DFT results

Calculations on CrB-type YGe (Cmcm, orthorhombic) (r2SCAN structure, axes c < a < b) with HSE06 + Boltzmann transport with a constant relaxation time (remark: the same calculation in r2SCAN missed its lab check on Hall coefficients for a constant mean free path; a component's sign depends on the scattering that is assumed; so anisotropic that a polycrystal's value can lie far from the mean) yield an ordinary Hall effect (OHE) coefficient in a weak a-axis magnetic field at 295 K (negative for electrons) of 0.002 ×10⁻¹⁰ m³/C, an ordinary low-field Hall coefficient RH for B ∥ b at 295 K (negative for electrons) of 5.83 ×10⁻¹⁰ m³/C, an ordinary Hall resistivity per unit field ρH/B at 295 K for weak B along c (negative for electron-like conduction) of 9.17 ×10⁻¹⁰ m³/C and an ordinary Hall effect (OHE) coefficient averaged over orientations at 295 K (weak field, negative for electrons) of 5.00 ×10⁻¹⁰ m³/C.